r²SCAN gives an In atom (with a share of the trapped electrons; neighbours O at 2.15, 2.16, 2.19 and 2.20 Å; nearest metal Ga at 2.92 Å; 4.7 Å from the defect) at an O vacancy holding one H (charge -1; as H on metal; the missing O was bonded to 2 Ga and 1 Zn; nearest metals Ga at 1.9 Å, Zn at 2.5 Å, Ga at 2.9 Å, Ga at 3.1 Å and In at 3.6 Å) in glassy InGaZnO4 (remark: such values missed their lab check, which had only other elements; a learned potential made the glass; metals trap two of the electrons, and in HSE06 such forms are almost never as stable as charge +1; includes a lasting rearrangement of the glass) a C_Q (e²qQ/h) of ¹¹⁵In of 176 MHz and an asymmetry ηQ of the quadrupole coupling tensor of 0.33.